- NiSrO₂ (112) surface (space group Pnma), no spin: DFT-r2SCAN surface energy σ 1.19 J/m^2
- MgAg₂GeO₄ (space group Pc): DFT-r2SCAN E_f -1.49 eV/atom
- ScLaSiS (space group Cmcm): DFT-r2SCAN average volume per atom 21.9 Å³ per atom
- Mg₁₇Rb₂Te₁₈ (space group Cmm2): DFT-HSE06 calculated E_gap 0.21 eV
- PbTlHf₅B₈ (0001) surface (space group P3m1): DFT-r2SCAN surface energy σ 0.33 J/m^2
- Mg17Ni18RhO36 (space group C2/m): r2SCAN+U net magnetization 0.00 μB per atom
- N₃H₁₂RbSn₄Cl₁₂ (11̄0) surface (space group P1): DFT-r2SCAN surface energy σ 0.14 J/m^2
- NiNbP (space group Pnma): DFT-r2SCAN E_f -0.91 eV/atom
- CaSiP₂ (space group I4̄2d): HSEsol calculated E_gap 1.96 eV
- Sc2Hf3P6 (space group C2/m), (10-1) surface: DFT-r2SCAN surface energy σ 0.85 J/m^2
- Ga₄Hf₁₀Sc₂C₇Br (space group R3̄m): DFT-r2SCAN shear modulus G 107 GPa, E-modulus 259 GPa
- Nb₄TiS₄ (space group Cm): DFT-r2SCAN crystal density 5.90 g/cm³, signed distance to the hull of all other phases (positive above) 20 meV atom⁻¹, energy of cohesion 5.82 eV/atom, total density of states (TDOS) at E_F 0.39 per eV per atom
- In₂Ca₇O₁₀ (space group P1̄): DFT-r2SCAN average volume per atom 13.9 Å³ per atom
- W₂HfBaO₆ (211) surface (space group Amm2): DFT-r2SCAN (remark: may be polar) surface energy σ 1.44 J/m^2
- HfZrO4 (space group P2/c): DFT-r2SCAN crystal density 7.47 g/cm³, signed distance to the hull of all other phases (positive above) 34 meV atom⁻¹, energy of cohesion 7.64 eV/atom
- ZnSO₄ (space group Cmcm): DFT-HSE06 (remark: or more) min[E_CB2(k) − E_CB1(k)] for k near the CBM (HSE06) 3 eV
- CuIn15Si7O36(SO4) (space group Pm): r2SCANh (remark: the magnetic order is undecided) maximum local magnetic moment 0.41 Bohr magnetons, μ_0M 0.01 T
- Ni₅BiS₄ (space group P4/mmm): r2SCAN+rVV10 average volume per atom 14.4 Å³ per atom
- CsTiTaO5 (space group Pnma): DFT-r2SCAN crystal density 5.91 g/cm³, signed distance to the hull of all other phases (positive above) -5 meV atom⁻¹, energy of cohesion 6.50 eV/atom
- TaZr₂C₃ (space group P3̄m1): DFT-r2SCAN net magnetization 0.00 μB per atom
- PbS (space group P1̄): r2SCAN+rVV10 crystal density 7.47 g/cm³, signed distance to the hull of all other phases (positive above) 38 meV atom⁻¹, energy of cohesion 3.72 eV/atom [experiment: PbS (Fm-3m): density 7.597 g/cm³, cohesive energy 574.2 kJ/mol (298.15 K, atomisation enthalpy at 298 K)]
- Al₃Cr₂SiC (space group Fd3̄m): DFT-PBEsol maximum local magnetic moment 2.21 Bohr magnetons, μ_0M 0.00 T, absolute spin polarisation at the Fermi level 0.00 %, energy advantage of parallel spin alignment over the best alternative arrangement -31 meV per magnetic atom
- MgSrS₂ (101̄4) surface (space group R3̄m): r2SCAN+rVV10 valence band maximum below the vacuum level 4.97 eV
- CuP₁₅ (space group P2₁): HSEsol calculated E_gap 1.98 eV